Calculated properties

With DFT (r2SCAN), we obtain for Hf8O15F2 (space group #15) a calculated band gap of 4.71 eV. With hybrid DFT (HSE06), we obtain for Hf17TiO19N11 (space group #8) a calculated band gap of 3.07 eV.